Computed values

rhombohedral Hg3Mg4Se7 [R3]
functional: DFT-PBEsol
reciprocal of the direction-averaged inverse hole effective mass: 0.276 m_e
isotropic shear modulus μ (Hill approximation): 14.42 GPa
Hill Young's modulus EH: 39.36 GPa
elastic tensor component C11: 72.42 GPa
elastic tensor component C12: 38.78 GPa
elastic tensor component C13: 34.53 GPa

Ba3SrMg2S6 [Cm]
functional: DFT-PBEsol
reciprocal of the direction-averaged inverse hole effective mass: 0.608 m_e
isotropic shear modulus μ (Hill approximation): 21.26 GPa
Hill Young's modulus EH: 54.47 GPa
Hill-averaged Poisson ratio: 0.281
speed of sound (longitudinal, polycrystalline): 4.238 km s⁻¹

monoclinic ordered MgSnP1.5As0.5 [C2]
functional: mBJ
reciprocal of the direction-averaged inverse hole effective mass: 0.365 m_e

tetragonal KYF4 [P4/mmm]
functional: DFT (LDA)
remark: doubtful
reciprocal of the direction-averaged inverse hole effective mass: 2.223 m_e

hexagonal BaSnTeO6 [P-6c2]
functional: DFT-PBEsol
reciprocal of the direction-averaged inverse hole effective mass: 1.927 m_e
isotropic shear modulus μ (Hill approximation): 37.09 GPa
Hill Young's modulus EH: 97.85 GPa
elastic tensor component C11: 187.9 GPa
elastic tensor component C12: 102.3 GPa

Rb2AuCuSe2 [C2/m]
functional: PBEsol+D3(BJ)
reciprocal of the direction-averaged inverse hole effective mass: 0.372 m_e

tetragonal ordered Si2.5Ge0.5C2 [I-4]
functional: DFT-PBEsol
remark: doubtful
reciprocal of the direction-averaged inverse hole effective mass: 0.691 m_e

trigonal LuAlWO6 [P312]
functional: DFT-PBEsol
reciprocal of the direction-averaged inverse hole effective mass: 1.670 m_e
isotropic shear modulus μ (Hill approximation): 84.79 GPa
Hill Young's modulus EH: 218.5 GPa
elastic tensor component C11: 331.2 GPa
elastic tensor component C12: 139.8 GPa

orthorhombic CaCdHgF6 [Imm2]
functional: DFT (r2SCAN)
remark: doubtful
reciprocal of the direction-averaged inverse hole effective mass: 3.295 m_e

rhombohedral Ag6As2O6SeS [R3]
functional: DFT-PBEsol
reciprocal of the direction-averaged inverse hole effective mass: 0.746 m_e

rhombohedral Na5CuSbAs [R3m]
functional: DFT-PBEsol
reciprocal of the direction-averaged inverse hole effective mass: 0.439 m_e
isotropic shear modulus μ (Hill approximation): 7.10 GPa
Hill Young's modulus EH: 19.50 GPa
elastic tensor component C11: 46.12 GPa
elastic tensor component C12: 23.09 GPa

triclinic ordered AgZnAl0.5Ga0.5Te3 [P1]
functional: mBJ
remark: doubtful
reciprocal of the direction-averaged inverse hole effective mass: 0.730 m_e

rhombohedral CdNiC2O6 [R-3]
functional: TASK
remark: doubtful
reciprocal of the direction-averaged inverse hole effective mass: 5.829 m_e

cubic NaScOsH6 [F-43m]
functional: DFT (LDA)
reciprocal of the direction-averaged inverse hole effective mass: 4.661 m_e

tetragonal Li2CdTiO4 [I-4]
functional: DFT (r2SCAN)
reciprocal of the direction-averaged inverse hole effective mass: 2.547 m_e
highest Gamma-point phonon wavenumber of the calculated cell: 730.2 cm⁻¹

rhombohedral Y3Tl3ZrTe8 [R-3m]
functional: DFT (r2SCAN)
reciprocal of the direction-averaged inverse hole effective mass: 0.253 m_e

monoclinic Na2BeGeSe2S2 [C2]
functional: HLE17
reciprocal of the direction-averaged inverse hole effective mass: 0.762 m_e

half-Heusler HfCoBi [F-43m]
functional: r²SCAN+rVV10
reciprocal of the direction-averaged inverse hole effective mass: 0.370 m_e

trigonal LiYS2 [P3m1]
functional: DFT-PBEsol
reciprocal of the direction-averaged inverse hole effective mass: 0.570 m_e
isotropic shear modulus μ (Hill approximation): 14.24 GPa
Hill Young's modulus EH: 38.87 GPa
elastic tensor component C11: 102.9 GPa
elastic tensor component C12: 28.55 GPa

monoclinic BiAsTe3 [P2_1/m]
functional: DFT (LDA)
reciprocal of the direction-averaged inverse hole effective mass: 0.469 m_e

Ca2LaTaO6 [C2/m]
functional: DFT (r2SCAN)
reciprocal of the direction-averaged inverse hole effective mass: 2.275 m_e

NaAgTe [P4/nmm]
functional: DFT (r2SCAN)
reciprocal of the direction-averaged inverse hole effective mass: 0.288 m_e

rhombohedral TlVF6 [R-3m]
functional: mBJ
reciprocal of the direction-averaged inverse hole effective mass: 2.245 m_e

tetragonal KHI2 [I4/mcm]
functional: DFT (LDA)
reciprocal of the direction-averaged inverse hole effective mass: 0.631 m_e

rhombohedral Mg2Cd5Se2Te5 [R3m]
functional: mBEEF
reciprocal of the direction-averaged inverse hole effective mass: 0.319 m_e

orthorhombic CaMg2S3 [Immm]
functional: DFT-PBEsol
reciprocal of the direction-averaged inverse hole effective mass: 0.529 m_e
isotropic shear modulus μ (Hill approximation): 46.15 GPa
Hill Young's modulus EH: 113.9 GPa
Hill-averaged Poisson ratio: 0.234
speed of sound (longitudinal, polycrystalline): 7.039 km s⁻¹

rhombohedral LiInS2 [R-3m]
functional: DFT-PBEsol
remark: doubtful
reciprocal of the direction-averaged inverse hole effective mass: 0.690 m_e

rhombohedral Y2ScAlO6 [R-3]
functional: DFT-PBEsol
reciprocal of the direction-averaged inverse hole effective mass: 0.979 m_e
isotropic shear modulus μ (Hill approximation): 79.21 GPa
Hill Young's modulus EH: 203.0 GPa
elastic tensor component C11: 336.1 GPa
elastic tensor component C12: 138.1 GPa

SrCd2TeO6 [R-3]
functional: optPBE-vdW
remark: doubtful
reciprocal of the direction-averaged inverse hole effective mass: 3.314 m_e

Al2B3N4P [Imm2]
functional: DFT (r2SCAN)
remark: doubtful
reciprocal of the direction-averaged inverse hole effective mass: 0.410 m_e

CsFeF6 [R-3m]
functional: DFT-PBEsol
remark: doubtful
reciprocal of the direction-averaged inverse hole effective mass: 5.453 m_e

tetragonal K2SCl4Br2 [I4/m]
functional: DFT-PBEsol
reciprocal of the direction-averaged inverse hole effective mass: 1.391 m_e
isotropic shear modulus μ (Hill approximation): 5.97 GPa
Hill Young's modulus EH: 15.73 GPa
elastic tensor component C11: 25.23 GPa
elastic tensor component C12: 6.75 GPa
elastic tensor component C13: 11.21 GPa